DFT results

crystal & symmetry & system & functional & remark & result \\
\hline
Al6MoZr & P4/mmm & Va(Mo)^{0}, 32-atom cell, chemical potentials of the pure elements & PBEsol & - & formation enthalpy 1.4 eV \\
O3Pu2 & P-3m1 & Va(O)^{0} (4-fold site), supercell of 30 atoms & PBEsol & - & total spin moment ms of the cell 62 Bohr magnetons; highest spin magnetic moment among all atomic sites 4.315 Bohr magnetons \\
D019 Ir3W & P63/mmc & N(i)^{0}, 24-atom supercell, Ir-rich conditions & PBEsol & - & formation enthalpy 3.1 eV \\
CsCl-type CaPd & Pm-3m & neutral Pd vacancy, 32-atom cell & r2SCAN & - & average outward displacement of the defect's nearest neighbors 0.028 Å; greatest distance moved by any host atom 0.028 Å \\
Ag2Au2Mg3 & R-3m & (0001) surface, 20.1 Å thick film & HSE06 & doubtful & work function 3.8 eV \\
Al3As4In5Sb4 & R3m & Va(In)^{0} (site 1 of 5), 64-atom cell, chemical potentials of the pure elements & HSE06 & doubtful: it includes the strain energy of another functional's geometry & formation enthalpy 4.1 eV \\
wurtzite-derived Mg2N3Sb & Cmc21 & (100) surface, 5.1 Å thick film & HSE12 & doubtful: it includes the strain energy of another functional's geometry & γ_surf 1.4 J/m2 \\
CoHfSi & Pnma & (010) surface, 7.6 Å thick film & vdW-DF-C09 & doubtful: it includes the strain energy of another functional's geometry & γ_surf 3.0 J/m2 \\
Sr4CaCdPNBi2 & P4mm & - & PBEsol & - & density 5.438 g/cm³; mean distance to the closest neighbouring atom 2.735 Å; a 5.554 Å; c-axis lattice parameter 9.563 Å; mean bond length at the N site for 6-fold coordination 2.578 Å; mean bond length at the P site for 6-fold coordination 2.720 Å \\
Al5Co2Cu2Ru & Amm2 & - & HSE06 & doubtful & ΔEf -0.5 eV per atom \\
AgBrCl & Cm & atomically thin sheet, number of layers: 1 & mBEEF & doubtful & work function 6.7 eV \\
Ti3TaW4 & Cmm2 & (100) surface, 4.7 Å film & optB88-vdW & doubtful: it includes the strain energy of another functional's geometry & γ_surf 2.9 J/m2 \\
GeO2 & Pna21 & H(i)^{0}, 24-atom supercell, O-rich conditions & HSE06 & doubtful: it includes the strain energy of another functional's geometry & formation enthalpy 2.2 eV \\
AuGa2RhSr & P4/nmm & (110) surface, 6.5 Å thick film & HSE06 & - & computed band-gap energy 0.0 eV \\
C2Ga2Mo3V & P3m1 & - & PET-MAD-S 1.6 (machine-learned potential) & - & volume 13 A^3/atom \\
Zr2IrZn & P21/m & (100) surface, 10.1 Å film & PBEsol & - & work function 4.3 eV \\
Ga7InSe7Te & P3m1 & Sb(Se) (site 3 of 7), 1-in-21 replacement & r²SCAN+D4 & doubtful: the moment doesn't fit the electron count, so bands are partly filled on this k-mesh & total spin moment ms of the cell 0.562 Bohr magnetons; highest spin magnetic moment among all atomic sites 0.108 Bohr magnetons \\
Pt5Ru & P4/mmm & - & rev-vdW-DF2 & - & density of states within about 0.2 eV of the Fermi energy 1.425 states/eV per atom \\
Hf2ZrS3Se3 & P31m & sheet, 2 layers & rev-vdW-DF2 & doubtful & ionization energy 6.0 eV \\
F8Fe2Hf & I-42m & (110) surface, 7.0 Å thick film & HSE06 & - & EA 3.5 eV \\
Ti10PtSb5 & I422 & neutral Ti-on-Sb antisite (next to 2 Pt and 8 Ti), 32-atom cell & r²SCAN+SOC & - & density of states within about 0.4 eV of the Fermi energy 0.873 states/eV per atom \\
Al3As5BGa & R3m & (11-20) surface, 7.8 Å thick film & LDA & - & EA 4.5 eV \\
IrNi5 & Amm2 & - & PBEsol+DMFT & - & maximum PM-phase persistent d-shell moment 0.419 Bohr magnetons; largest instantaneous d-electron local moment 1.060 Bohr magnetons; quasiparticle mass enhancement 1/Z 1.991 \\
FN5Y6 & C2/m & (010) surface, 5.2 Å thick film & r2SCAN & - & work function 2.7 eV \\